1. B-O bond-breaking step in the acid hydrolysis of borosilicate glass by aqueous H3O⁺ (cluster model B(OH)2-OSi(OH)3), microsolvated by 4 extra waters, 1 mol/L etchant, associative route: ωB97M-V/C-PCM//B3LYP-D4 (remark: this method missed its lab check; probably too high, as the hydronium must stay beside the bond) complexation free energy at 25 °C (reactant complex minus separated reactants) 33.0 kJ/mol, Gibbs free energy of the first transition state (B-O bond formation) relative to the separated reactants at 25 °C 56.6 kJ/mol, ΔG(INT1, adduct) at 25 °C relative to separated reactants 54.6 kJ/mol, free energy of intermediate 2 (an adduct) with respect to the isolated reactants at 25 °C 65.8 kJ/mol, Gibbs energy of the third activated complex (breaking of the B-O bond and transfer of H) minus that of the separated reactants at 25 °C 71.4 kJ/mol, ΔG_PC relative to isolated reactants (T = 25 °C) 36.2 kJ/mol
2. the aqueous cleavage of the Ge-Si bond of GeH(SiH3)2-SiH3 (a cluster model of SiGe) by OH⁻ with N(CH3)4⁺, 3 further explicit waters, etchant at 1 mol/L, its parts already together, direct path with no adduct: r²SCAN-D4/SMD//B3LYP-D4 (remark: this method missed its lab check) complexation free energy at 25 °C (reactant complex minus separated reactants) 29.8 kJ/mol, ΔG(separated reactants → TS1) at 25 °C for Ge–Si cleavage with Ge–O formation and H transfer 119.3 kJ/mol, Gibbs free energy of the intermediate (bond cleaved, new group on the central atom) relative to the separated reactants at 25 °C 114.0 kJ/mol, Gibbs energy ΔG of transition state 2 (transfer of hydrogen) relative to the infinitely separated reactants at 25 °C 109.9 kJ/mol, ΔG_PC relative to isolated reactants (T = 25 °C) 33.5 kJ/mol
3. reaction in which OH⁻, accompanied by N(CH3)4⁺, splits the Si–N bond of the silicon nitride model fragment Si(NH2)(OH)2-NH2 in an aqueous medium, 3 extra explicit H2O, [preassociated etchant] = 1 M, associative mechanism: PBE0-D3(BJ)/SMD//B3LYP-D4 (remark: this method missed its lab check) complexation free energy at 25 °C (reactant complex minus separated reactants) -10.8 kJ/mol, first transition-state free energy with respect to infinitely separated reactants (silicon–oxygen bond formation and hydrogen transfer, 25 °C) 51.0 kJ/mol, ΔG(INT1, adduct) at 25 °C relative to separated reactants 20.2 kJ/mol, Gibbs energy ΔG of transition state 2 (transfer of hydrogen) relative to the infinitely separated reactants at 25 °C 33.4 kJ/mol, free energy of intermediate 2 (an adduct) with respect to the isolated reactants at 25 °C 5.4 kJ/mol, ΔG(INT3, adduct) vs. separated reactants at 25 °C 5.4 kJ/mol
4. aqueous cleavage of the Zn-O bond of Zn(OH)(H2O)2-OGa(OH)2(H2O) (a cluster model of an oxide of In, Ga, Zn or Sn, such as IGZO or ITO) by HF with H3O⁺, microsolvated by 3 additional H2O, c(preassociated etchant) = 1 mol/L, entering ligand first adds to the metal center: r²SCAN-D4/SMD//B3LYP-D4 (remark: this method missed its lab check; includes the metal's uptake of water; the metal may hold too few waters; forms with a further bridge, which can be much lower, were left out) complexation free energy at 25 °C (reactant complex minus separated reactants) -83.7 kJ/mol, Gibbs free energy of the first transition state (Zn-F bond formation) relative to the separated reactants at 25 °C -53.3 kJ/mol
5. H3O⁺-assisted hydrolysis of Si(OSiH3)(OH)2–OSiH3 (a cluster mimicking SiO2) at the Si–O bond in water, microsolvated by 4 extra waters, 1 mol/L etchant, associative route: r²SCAN-D4/SMD//B3LYP-D4 (remark: this method missed its lab check; probably too high, as the hydronium must stay beside the bond) complexation free energy at 25 °C (reactant complex minus separated reactants) 17.6 kJ/mol, ΔG(INT1, adduct) at 25 °C relative to separated reactants 68.2 kJ/mol, free energy of intermediate 2 (an adduct) with respect to the isolated reactants at 25 °C 79.0 kJ/mol, ΔG(INT3, adduct) vs. separated reactants at 25 °C 80.8 kJ/mol, ΔG_PC relative to isolated reactants (T = 25 °C) 38.8 kJ/mol
6. H3O⁺-assisted hydrolysis of Si(OH)3–OSiH3 (a cluster mimicking SiO2) at the Si–O bond in water, microsolvated by 4 extra waters, 1 mol/L etchant, associative route: LC-ωPBE-D3(BJ)/SMD//B3LYP-D4 (remark: this method missed its lab check; probably too high, as the hydronium must stay beside the bond) complexation free energy at 25 °C (reactant complex minus separated reactants) 27.9 kJ/mol, ΔG(INT1, adduct) at 25 °C relative to separated reactants 64.2 kJ/mol, free energy of intermediate 2 (an adduct) with respect to the isolated reactants at 25 °C 81.5 kJ/mol, ΔG(separated reactants → TS3, 25 °C) for Si–O cleavage coupled with 2 H transfers 82.1 kJ/mol, ΔG_PC relative to isolated reactants (T = 25 °C) 44.4 kJ/mol
7. aqueous cleavage of the Si-N bond of the silicon-rich nitride cluster model Si(SiH3)3-NHSiH3 by HF, microsolvated by 3 extra waters, 1 mol/L etchant, associative route: ωB97M-V/C-PCM//B3LYP-D4 (remark: this method missed its lab check) complexation free energy at 25 °C (reactant complex minus separated reactants) 33.9 kJ/mol, Gibbs free energy of the first transition state (Si-F bond formation) relative to the separated reactants at 25 °C 61.5 kJ/mol, free energy of the adduct intermediate relative to the isolated reactants at 25 °C 6.3 kJ/mol, ΔG_PC relative to isolated reactants (T = 25 °C) -6.1 kJ/mol
8. aqueous oxidation of the Si-H bond of Si-H on the dimer of a nine-atom cage cut from Si(100) and capped with H (a cluster model of silicon) by H2O2 with HF, microsolvated by 3 additional waters, 1 M etchant with its components preassociated, oxidation in a single step: ωB97M-V/SMD//B3LYP-D4 (remark: this method missed its lab check) complexation free energy at 25 °C (reactant complex minus separated reactants) 20.2 kJ/mol, Gibbs free energy of activation relative to the separated reactants at 25 °C (Si–O and H–O forming, Si–H and O–O breaking, 4 H transferred) 138.9 kJ/mol, ΔG_PC relative to isolated reactants (T = 25 °C) -383.6 kJ/mol